Formula  Symmetry  Case  Method  Remark  Result
aqueous wet-etch step in which water, with help from HF, breaks the Si-O bond of the low-k OSG model Si(CH3)3-OSiH3  -  1 M etchant, +3 explicit H2O, direct reaction, no adduct formed  r²SCAN-D4/SMD//B3LYP-D4  this method missed its lab check  free energy of activation ΔG_act (25 °C, max. rise from reactants or any prior minimum) 106.7 kJ mol⁻¹; lg(k/s⁻¹) per bond from Eyring theory at 25 °C and c(etchant) = 1 mol/L -5.9
the intermediate in the aqueous cleavage of the Si-O bond of Si(OH)F2-OSiH3 (a cluster model of SiO2) by HF2⁻  -  1 further explicit water, etchant at 1 mol/L, associative path; at this point: adduct  B3LYP-D4/C-PCM  -  Si(central)–O(leaving) bond length 1.661 angstrom
rhodium aluminide (RhAl)  No. 221  randomly placed interstitial H atoms, N_defects/N_sites = 2.8/100  r²SCAN on PBEsol geometries  -  N(E_F) 0.31 states/(eV atom)
c-silicon  -  N interstitial, charge 0, spin 1/2, about Cs symmetry, nucleus: Si with 4 Si at 2.29 to 2.36 Å, 2.29 Å from the atom with the most spin, mean of 2 alike  r²SCAN on HSE06 geometries  -  site spin magnetisation (Voronoi-cell integration) 0.022 electrons
NiSi (MnP-type), (110) twin boundary, Cu on Ni site  -  one solute per 0.68 nm² of GB, occupying the Ni site that is most compressed  DFT (r2SCAN)  not checked against measurements  impurity segregation energy with respect to a substitutional lattice site in bulk NiSi (negative if bound) 0.02 eV
an isolated pair of neutral He and Re atoms  -  lowest electronic state found, relative to the separate atoms  scalar-relativistic Hartree-Fock  not checked against measurements; lacks spin-orbit coupling, which matters here  pair interaction energy at an interatomic distance of 2 Å 1.167 eV; pair interaction energy at an interatomic distance of 2.2 Å 0.767 eV; pair interaction energy at an interatomic distance of 2.4 Å 0.501 eV; pair interaction energy at an interatomic distance of 2.6 Å 0.324 eV; pair interaction energy at an interatomic distance of 2.8 Å 0.208 eV; pair interaction energy at an interatomic distance of 3 Å 0.133 eV
the gas-phase dissociative ionization e⁻ + Ru(CO)(N2) → Ru(CO)⁺ + N2 + 2 e⁻  -  -  CCSD(T)//ωB97X-D3(BJ)  not checked against measurements  thermochemical onset at 0 K 8.33 eV
interstitial O in amorphous In-Ga-Zn oxide (In:Ga:Zn = 1:4:1)  -  at a site where it rests at charge 0 as a peroxide ion, with O bonded to Ga at 1.95 Å, Ga at 2.09 Å, and O bonded to Ga at 1.92 Å, Ga at 1.96 Å  DD-PBE0  a learned potential made the glass; not checked against measurements, and a related check on crystals missed; a single hole may be bound too weakly; one site in one model  E_c − ε(-/0) 1.86 eV; E_c − ε(2-/-) 2.14 eV; ε(-/0) − E_v 2.05 eV; ε(2-/-) − E_v 1.77 eV
Si-doped polar orthorhombic HfO2 (Pca2₁) with Si on 6.25% of cation sites  -  +1% biaxial strain relative to the polar phase's (111) plane, lowest-energy orientation for this phase, one Hf30Si2O64 SQS cell  DFT (PBEsol)  not checked against measurements  shortest edge length of the pseudo-cubic unit cell 4.996 angstrom; intermediate-length cell edge in the pseudocubic setting 5.019 angstrom; largest of the three pseudocubic cell lengths 5.298 angstrom
isolated neutral Mo–Au atom pair  -  lowest-energy electronic solution found, vs. two non-interacting atoms  scalar-relativistic PBE0  not checked against measurements  pair interaction energy at an interatomic distance of 2.4 Å -1.837 eV
non-crystalline Si2N2O with functional groups at areal densities of 1.7 nm⁻² (NH2), 3.4 nm⁻² (OH) and 3.4 nm⁻² (NH)  -  etch step (*O)SiF3 + HF(g) → *OH + SiF4(g) (HF breaking the last Si-O back bond; once the site has reacted with 2 HF; the site also has a dative bond to *NH2), at the Si that starts bonded to F at 1.64, F at 1.64, F at 1.67, N at 1.75 and O at 1.77 Å, whose 1.77 Å bond breaks, 1.18 nm² cell  RPBE//r²SCAN+rVV10  not checked against measurements; one patch of a glass that a learned potential made; one site of one small amorphous model; the reference surface relaxed to a lower form; the surface is metastable, as it has a lower form  E_ads of the reactant (negative if bound) -0.46 eV; energy of reaction for the most favourable site examined, with reactants and products at infinite separation -1.38 eV
one hydrogen atom at an oxygen vacancy site in a-InGaZnO4 (cooling rate of 3 K/ps)  -  mean over 3 sites with 1 In + 1 Ga + 2 Zn around the site  hybrid DFT (HSE06)  a learned potential made the glass; not checked against measurements; in r2SCAN it would probably ionise first at some sites  min. single-hop energy barrier for hydroxyl formation from H bound to metal, charge state +1 1.49 eV
Ti (single atom) / free-standing pristine 1L InSe  -  as adsorbed, periodic sheet model with 64 atoms  r²SCAN+rVV10  the spin state depends on the k-mesh  highest occupied level relative to vacuum on the atom side -3.98 eV; LUMO energy relative to the vacuum level on the atom's side -3.91 eV
the reaction Ru(tmm)(CO)3* → Ru(CH2C(CH)CH2)(CO)3* + H* on Ru(0001)  -  tmm: trimethylenemethane  harmonic transition-state theory on rev-vdW-DF2  this method missed its lab check on barriers; a ligand is bound by another atom than usual  log10 of the reverse reaction rate per site in s⁻¹ at unit coverages and 300 °C 1.8
HCHO* → CH2* + O* on the Al-terminated Al3Ti(110) surface  -  -  r²SCAN+rVV10//rev-vdW-DF2  the same calculation in rev-vdW-DF2 missed its lab check  activation energy from the adsorbed reactant 0.41 eV; transition-state level on the energy profile, with the gas-phase reactant as zero -1.29 eV
hydrolytic cleavage of the silicon–oxygen bond of the SiO2 model compound SiF3-OSiH3 facilitated by aqueous NH3  -  with 3 extra explicit water molecules and 1 M etchant, via an associative route  PBE0-D3(BJ)/SMD//B3LYP-D4  this method missed its lab check  free energy of activation ΔG_act (25 °C, max. rise from reactants or any prior minimum) 57.6 kJ mol⁻¹; lg(k/s⁻¹) per bond from Eyring theory at 25 °C and c(etchant) = 1 mol/L 2.7
amorphous indium gallium zinc oxide with an atomic ratio of In:Ga:Zn = 3:1:2  -  O atom (bonded to 4 Zn; 3.43 Å from the defect) at an O vacancy (charge 0; the missing O was bonded to 2 In and 2 Zn; nearest metals Zn at 1.7 Å, In at 2.0 Å, Zn at 2.3 Å, In at 2.5 Å and In at 3.2 Å)  DFT (r2SCAN)  such values missed their lab check; a learned potential made the glass; it may ionize in a larger cell  ¹⁷O quadrupolar coupling constant C_Q -2.44 MHz; η_Q 0.86
rock salt Al0.75Sc0.25N with B on 4.17% of the cation sites  -  stress-free, one quasi-random Al34Sc12B2N48 cell  r²SCAN+rVV10  this method missed its lab check  energy difference from the wurtzite phase, E − E_wurtzite 165.1 meV per formula unit
gas-phase reaction Hf(CH3O)3Cp + SiH(NH2)3 → HfH(CH3O)2Cp + Si(NH2)3(OCH3)  -  second reactant: a molecular model of a hydride on nitride; surface modeled: silicon nitride  ωB97M-V//ωB97X-D3(BJ)  not checked against measurements  298 K reaction enthalpy 27.9 kJ mol⁻¹; Gibbs free energy of the products relative to the reactants at 100 °C and 1 bar 29.4 kJ mol⁻¹; Gibbs free energy of the products relative to the reactants at 200 °C and 1 bar 29.3 kJ mol⁻¹; Gibbs free energy of the products relative to the reactants at 300 °C and 1 bar 29.1 kJ mol⁻¹; Gibbs free energy of the products relative to the reactants at 400 °C and 1 bar 28.7 kJ mol⁻¹
bond scission in CHOH* yielding COH* + H* on hexagonal MoSi2(10-11) terminated by Si atoms  -  -  harmonic transition-state theory on r²SCAN+rVV10//rev-vdW-DF2  the same calculation in rev-vdW-DF2 missed its lab check on barriers; the barrier may be too low, as DFT didn't follow the whole path  log₁₀ of the forward rate constant k_f (s⁻¹) at 200 °C 5.6; log₁₀ of the forward rate constant k_f (s⁻¹) at 300 °C 7.0; log₁₀ of the forward rate constant k_f (s⁻¹) at 400 °C 7.9; log10 of the reverse reaction rate per site in s⁻¹ at unit coverages and 300 °C 7.1
one additional Cu atom in an amorphous SiOₓ network with x = 1.75  -  total charge -1, E_F halfway between the band edges, sample mean over cells with the metal at each cell's lowest-energy site  PBEsol on r²SCAN geometries  not checked against measurements; the glass is a bond-switching model  solution energy relative to bulk Cu 3.73 eV; insertion energy relative to an isolated Cu atom -0.34 eV
an O vacancy near the interface of amorphous Al2O3 on amorphous InGa3Zn2O8  -  1.2 Å into the amorphous Al2O3 from interface 1  DFT (r2SCAN)  one site in one model; shallow levels aren't counted; a nearby site is lower; a lower state of another sort isn't counted; includes a wider rearrangement of the stack; a lower structure may be missing  stable charge state across the a-InGa3Zn2O8 band gap 2 e
isolated Cl adatom on an unsupported InSe monolayer  -  -  rev-vdW-DF2  such values missed their lab check  ε(0/+) − E_v 0.96 eV; E_c − ε(0/+) 0.50 eV; (+1/0) transition level referenced to vacuum -5.20 eV
TaN(001)/a-SiO2/TaN(001) MIM structure with 4.0 added oxygen atoms per nm²  -  Si atom (bonded to 4 O at 1.60 to 1.63 Å; 5.4 Å into the amorphous SiO2 from the electrode's outer plane) in a stack  LAK ΔSCF on r²SCAN geometries  atoms' shifts narrowly missed their lab check; one small model of the interface; the oxide's binding energies are probably too high  E_B(Si 2p) relative to E_F, calibrated to one measured peak 103.71 eV